Simulation summary

[PBE0-D3(BJ)] gas-phase reaction Si2Cl6 + H2O → Si(SiCl3)Cl2(OH) + HCl (remark: not checked against measurements; the barrier from the reactants' complex may be much higher): one-step enthalpic barrier at 298 K, measured from the isolated reactants = 58.5 kJ/mol, Eyring activation entropy of one step at 298 K and 1 bar, with separated reactants as reference = -147 J/(mol K)
[harmonic transition-state theory on RPBE//rev-vdW-DF2] reaction NH* + O* → OH* + N* on Si-terminated hexagonal MoSi2(10-11): log10 of the forward reaction rate per site in s⁻¹ at unit coverages and 200 °C = 3.0, log10 of the forward reaction rate per site in s⁻¹ at unit coverages and 300 °C = 4.8, log10 of the forward reaction rate per site in s⁻¹ at unit coverages and 400 °C = 6.0, log10 of the reverse rate constant in s⁻¹ at 300 °C, per site at unit coverages = 12.3
[r²SCAN + T-matrix] β-Ga2O3 (C2/m), Zr on Ga's site, octahedral Ga site, charge +1 (remark: not checked against measurements; the defect's scattering is probably a little low; a weak resonance can come from the cell's size): resonant frequency of phonon–defect scattering = 2.8 THz
[RPBE-D3//r²SCAN+rVV10] AsH₃ on fluorinated monoclinic ZrO₂(1̄11) with 18.0 F/nm², coverage 0.75 × 10¹⁴ cm⁻², molecular state (remark: not checked against measurements; the surface is metastable, as it has a lower form; a bond of the surface opens): adsorption energy (negative if bound) = -0.34 eV
[ωB97M-V without VV10//ωB97X-D3(BJ)] gaseous IrCl2(OH), name: dichloro(hydroxo)iridium (remark: not checked against measurements; a ground state's spin is unsure): electronic contribution to the mean static polarizability = 11.0 Å3
[r²SCAN-D4/SMD//B3LYP-D4] H₃PO₄-induced Zr–N bond rupture in the oxidized zirconium nitride surface model Zr(OH)₃-NH₂ under aqueous conditions, 1 M etchant, 3 extra explicit solvent waters, competing path to the lowest found, bond from metal to incoming group forms first (remark: this method missed its lab check; rough, as a constrained structure stands in for a saddle; the metal has fewer neighbors than in many solids, so may react far more easily than its film; the metal may hold too few waters; ωB97M-V's barriers on metals are below measured ones): effective activation Gibbs energy at 25 °C (maximum rise above the lowest preceding minimum, reactants included) = 43.4 kJ/mol
[HSE06+D3(BJ)//r²SCAN+rVV10] a 6-atom Co cluster on monolayer h-BN, lowest form found, unreacted with the surface (remark: the same calculation in r2SCAN+rVV10 missed its lab check; the program warned about an electronic state): energy per atom to break the cluster up completely into isolated adatoms on the surface = 1.49 eV, Eb = (E_slab + n E_atom − E_cluster/slab)/n = 1.67 eV, reaction energy for dissociation into adsorbed fragments of 4 and 2 atoms = 2.68 eV
[CCSD(T)//ωB97X-D3(BJ)] gaseous B(OH2), name: aquaboron (remark: not checked against measurements): VDE of the anion (dissociated into weakly bound fragments) = 2.65 eV
[r²SCAN + T-matrix and Boltzmann transport] zinc-blende GaP (F-43m), C on P's site, charge -1, no free-carrier scattering, 1e20 defects/cm³ (remark: this method missed its lab check on dopants that give free carriers; the defect's scattering is probably a little low): reduction in lattice thermal conductivity at 300 K = 23 %, added lattice thermal resistivity Δ(1/κL) at 300 K = 3.0 m K/kW
[r²SCAN+rVV10] bare (0001) face of ruthenium, reaction Ru(EtCp)(NC4H4) → Ru(EtCp)* + NC4H4* (Ru(EtCp)(NC4H4) = (ethylcyclopentadienyl)(pyrrolyl)ruthenium) at a full inhibitor layer of (dimethylamino)trimethylsilane (bound by SiMe3(NMe2) → SiC5H14N* + ½ H2; 1.9 per nm²), A = 1.57 nm² per cell (remark: not checked against measurements; the inhibitors move aside, over an unknown barrier; the top may be a constrained point on the way into the layer): transition-state energy relative to the separated reactants = -0.45 eV, transition-state energy difference between the inhibited and uninhibited surfaces (inhibited − uninhibited, each at its best site) = 3.15 eV
[DFT (PBEsol)] Ni (Fm-3m), Zn on Ni's site (remark: the same calculation in RPBE missed its lab check): principal value of the isotropic elastic dipole tensor, P (positive = expansive) = 2.7 eV
[HSE06-D3(BJ)//r²SCAN+rVV10] otherwise H-covered Si(001)-2×1 with unrebonded SB steps, reaction SiH4(g) → SiH3* + H* (dissociative adsorption) at two neighbouring atoms of a step's edge (bare Si and bare Si), 4.73 nm² cell (remark: not checked against measurements): adsorption energy of the reactant before it reacts (negative values mean binding) = -0.33 eV, overall reaction energy, from the separated reactants to the product = -2.45 eV
[transition-state theory with Eckart tunneling on ωB97M-V//ωB97X-D3(BJ)] the gas-phase insertion SiHCl3 + SiF2 → SiHF2SiCl3 (remark: this method missed its lab check on rates; may be far slower at low pressure): log10 k at 100 °C (high-pressure limit, k in cm³ molecule⁻¹ s⁻¹) = -32.9, log10 k at 200 °C (high-pressure limit, k in cm³ molecule⁻¹ s⁻¹) = -29.0, log10 k at 300 °C (high-pressure limit, k in cm³ molecule⁻¹ s⁻¹) = -26.4, log10 k at 400 °C (high-pressure limit, k in cm³ molecule⁻¹ s⁻¹) = -24.6
[HISS] an O vacancy near the interface of Hf0.5Zr0.5O2/SiO2 on Si(001), 0.4 Å into the amorphous SiO2 from interface 3, the second interface of SiO2 with Hf0.5Zr0.5O2, at a site bonded to 1 Hf + 1 Si + 1 Zr (remark: one site in one model; not converged with the cell's size; the same calculation in HSE06 missed its lab check): effective correlation energy U_eff at charge state +1 = -2.19 eV
[PW6B95-D3(BJ)//ωB97X-D3(BJ)] the product complex of the gas-phase silylation Mo(CH2CHCH2)Cp(CO)2 + Si2H6 → Mo(SiH3)Cp(CO)2 + SiH3CH2CHCH2, singlet (remark: not checked against measurements): H_rel (298 K, separated reactants as zero) = -38.9 kJ/mol
[a mean-field microkinetic model on rev-vdW-DF2 (worse than guessing on published processes)] thermal ALD of CoSi₂ on Si-terminated CoSi₂(111) using Co₂(CO)₈ and then SiH₃Cl, doses: 10 Pa for 2 s then 100 Pa for 10 s, with 5 s purges (remark: this model missed its lab check; growth from the precursor alone may be false; the model has no sink for the precursor's carbon, so any that stays limits growth; some by-products' volatility is assumed; self-limited growth, with solid SiC favoured): net Co atom uptake per ALD cycle at 300 °C = 0.47 atoms/nm², net Si atom uptake per ALD cycle at 300 °C = 0.92 atoms/nm²
[r²SCAN+rVV10] ZrO₂ with the monoclinic P21/c structure and dual cation substitution by Sr (3.12%) and W (3.12%), fully relaxed, single Zr₃₀SrWO₆₄ SQS (remark: not checked against measurements): bulk modulus (Voigt–Reuss–Hill average) = 158 GPa, modulus of rigidity (Hill average) = 90 GPa
[transition-state theory on rev-vdW-DF2//r²SCAN+rVV10] amorphous TiO2 with 4.1 OH per nm², reaction Hacac → acac* + H* (by O-H scission; Hacac = acetylacetone (enol)), 1.46 nm² cell, gas at 10 Pa (remark: this method missed its lab check on sticking probabilities; no saddle was found; one patch of a glass that a learned potential made; the product can fall back, so it assumes a further step that takes 1 s): log₁₀ of the net reaction rate per surface site (s⁻¹) at 150 °C, side reactions ignored = -2.9, log₁₀ of the net reaction rate per surface site (s⁻¹) at 250 °C, side reactions ignored = -5.1, log₁₀ of the net reaction rate per surface site (s⁻¹) at 350 °C, side reactions ignored = -6.6, log₁₀ of the net reaction rate per surface site (s⁻¹) at 450 °C, side reactions ignored = -7.7
[HSE06 hybrid DFT] monoclinic ordered Hf₀.₅Zr₀.₅O₂ (Pc), zirconium–oxygen divacancy (V_{Zr}–V_{O}), polar orthorhombic phase, Hf and Zr in alternate (001) planes, charge -3, spin 1/2, on the O site with 1 Hf and 2 Zr at a mean 2.11 Å, about C1 symmetry, nucleus: Hf with 6 O at 2.02 to 2.22 Å, 3.53 Å from the atom with the most spin: ∫(ρ↑ − ρ↓) dV over the atom's Voronoi cell = 0.289 electrons, s contribution to the site's PAW-sphere spin magnetisation = 0.006 electrons, Np↑ − Np↓ in the atom's PAW sphere = 0.006 electrons, Nd↑ − Nd↓ in the atom's PAW sphere = 0.139 electrons
[r²SCAN+rVV10] Sr₅Ti₄O₁₃ in the Ruddlesden-Popper structure, (001) film at +2% biaxial strain, space group Cmc21 (remark: not checked against measurements): elastic strain energy relative to the stress-free state = 178.6 meV per formula unit, mean in-plane stress σ∥ (tension positive) = 4.6 GPa
[harmonic transition-state theory on RPBE//rev-vdW-DF2] reaction Rh(acac)(CO)2* → Rh(acac)(CO)* + CO* on Rh(111) precovered with 3.8 NH per nm², 1.57 nm² cell, acac: acetylacetonate (remark: may be too fast, as any rise to the separated fragments isn't counted): base-10 logarithm of the forward reaction rate constant in s⁻¹ at 200 °C = 9.3, base-10 logarithm of the forward reaction rate constant in s⁻¹ at 300 °C = 10.0, base-10 logarithm of the forward reaction rate constant in s⁻¹ at 400 °C = 10.5, log₁₀ of the reaction probability per gas-surface collision at 300 °C, without blocking by the layer = -7.3
[transition-state theory on rev-vdW-DF2//r²SCAN+rVV10 (no better than guessing on published processes)] pristine Cu(111) compared with an amorphous Si₃N₄ surface carrying 4.3 NH₂ and 4.3 NH groups per nm², initial uptake of tetrakis(tert-butoxo)hafnium after the inhibitor 3-hexyne (100 Pa; a full layer wherever it stays), partial pressure of the precursor: 10 Pa (remark: this method missed its lab check on sticking probabilities; first steps on ideal surfaces, not a film's selectivity; one patch of a glass that a learned potential made; the limits are for a further step that takes 1 s or no time; the slab has a lower form; this approach missed its lab check on selectivity; uptake on Cu(111) is rough): lower bound on the uptake rate on Cu(111) relative to that on Si₃N₄ at 350 °C, as log10 = -4.1, upper limit of log10 of the uptake rate on Cu(111) over that on Si₃N₄ at 350 °C = 0.2
[r²SCAN ΔSCF on r²SCAN+rVV10 geometries] clean (110) surface of GaAs, O atom (bonded to 3 Ga of the surface) of reacted O3 (split into O2 (on As and Ga) and O (on Ga)), at a coverage of 0.74/nm² (remark: not checked against measurements; other products may be lower): O 1s binding energy minus that of O bonded to O in gaseous O₃ = -6.29 eV, initial-state contribution to the O 1s core-level shift relative to O bonded to O in gas-phase O₃ = -2.45 eV, screening contribution to the O 1s binding energy shift vs. O bonded to O in gaseous O₃ = -3.84 eV
[LAK on r²SCAN geometries] amorphous oxide with a metal composition of In:Ga:Zn = 1:3:2, Ga atom (bonded to 4 O; 3.87 Å from the defect) at an O vacancy (charge 0; the missing O was bonded to 1 In, 1 Ga and 1 Zn; nearest metals Zn at 1.7 Å, In at 2.0 Å, Ga at 2.6 Å, Zn at 3.2 Å and Ga at 3.6 Å) (remark: such values missed their lab check; a learned potential made the glass; the sign means little, as η is near 1): NQCC C_Q for Ga-71 = 8.8 MHz
[r²SCAN+rVV10] β-Si₃N₄(0001) (NH₂: 6.0 nm⁻², NH: 6.0 nm⁻²), band of the antisymmetric N-H stretch of hydrogen-bonded NH2 bonded to Si (one mode per cell) at the reacting site after the step N-H* + HfCp(NMe2)3 → N-Hf(C5H5)(NMe2)2* + HNMe2, in-plane cell area of 1.5 nm² (remark: not checked against measurements; the product may have lower forms): IIR per cell (E ⊥ surface) = 23 km/mol
[r²SCAN ΔSCF on r²SCAN+rVV10 geometries] HfO₂(1̄11) (monoclinic, hydroxylated, 2.3 terminal OH nm⁻² + 2.3 bridging OH nm⁻²), O atom (in C3H9HfO3; bonded to C and Hf, and to Hf of the surface; one of 2 alike) of the adsorbed product of the step O-H* + Hf(OMe)4 → O-Hf(OMe)3* + MeOH, at a coverage of 0.76/nm² (remark: its lab check passed, but had no case like this; the product may have lower forms): O 1s core-level binding energy (CLBE, from the surface's pre-adsorption vacuum level, aligned to one measured peak) = 536.93 eV, O 1s BE shift from the substrate signal = 1.73 eV, initial-state contribution to the O 1s core-level shift relative to the substrate peak = 0.92 eV, final-state component of the O 1s CLS (referenced to the substrate line) = 0.81 eV
[HSE06 (relaxed in HSE06)] nitrogen incorporated in place of oxygen in an amorphous In-Zn-O network (In-to-Zn ratio of 1 to 3), O site, d(O–Zn) = 1.97, 1.99, 2.06 Å and d(O–In) = 2.22 Å in the defect-free cell (remark: a learned potential made the glass; not checked against measurements, and a related check on crystals missed; one site in one model): reaction energy ΔE for V_O (charge 0) + ½N₂ → filled site (charge -1) with EF at the conduction band minimum (negative if favourable) = 0.02 eV, reaction energy ΔE for V_O (charge +2) + ½N₂ → filled site (charge -1) with EF at the conduction band minimum (negative if favourable) = 0.44 eV
[r²SCAN+rVV10] ZrO₂ in the tetragonal P42/nmc structure with Al replacing 6.25% of the cations, charge-balanced by vacancies on 1.56% of the O sites, lattice-matched to the polar phase's (001) plane under -3% biaxial strain, own minimum-energy orientation, cation disorder from a single Zr₃₀Al₂O₆₃ SQS: average Bader charge per Al atom = 2.59 e, average Bader charge per Zr atom = 2.69 e, average Bader charge per O atom = -1.36 e
[r²SCAN + a Boltzmann size-effect model] CsCl-type MgRh (Pm3̄m), J ∥ [001] on (110), single crystal, Fuchs-Sondheimer-type diffuse surfaces with p = 0 (remark: not checked against measurements; its bulk resistivity comes from a calculation that missed its lab check): electrical resistivity at T = 295 K for a square cross-section interconnect line with 5 nm width = 16.7 micro-ohm cm, electrical resistivity at T = 295 K for a square cross-section interconnect line with 10 nm width = 10.5 micro-ohm cm, electrical resistivity at T = 295 K for a square cross-section interconnect line with 20 nm width = 7.26 micro-ohm cm
[r²SCAN+rVV10//rev-vdW-DF2] surface reaction CH₃N(CH₃)CHCH₂_ads → CH₃N(CH₃)CCH₂_ads + H_ads on NiAl(110), Al/Ni termination (remark: the same calculation in rev-vdW-DF2 missed its lab check): Ea from the adsorbed reactant = 1.01 eV, ETS relative to the gas-phase reactant = -0.16 eV
[r2SCAN meta-GGA] interstitial H in amorphous InGaZnO4, charge -1, as a hydroxyl whose O is bonded to Zn at 2.06 Å, Zn at 2.07 Å, In at 2.24 Å, with the next O 2.42 Å from H (remark: a learned potential made the glass; this method's wavenumbers just missed their lab check): harmonic O–H bond-stretching wavenumber = 3688 cm^-1, O-H bond length = 0.969 Å, Bader charge of the hydrogen atom = 0.59 e
[r²SCAN+rVV10] H-passivated InP(001) with a 2×2 reconstruction, reaction AsH3(g) + H* → AsH2* + H2(g) (exchange with a surface group; the molecule's H atom bonds to the surface group's H atom, and the rest of the molecule stays on the surface) at a surface P atom, 1.39 nm² periodic cell with one H atom on every dimer: ZPE(TS) − ZPE(adsorbed state) = -0.06 eV, zero-point energy correction to the transition-state energy relative to the separated reactants = -0.03 eV, change in zero-point energy on adsorption, before reaction = 0.03 eV, change in the reaction energy on including ZPE, for separated reactants going to separated products = -0.12 eV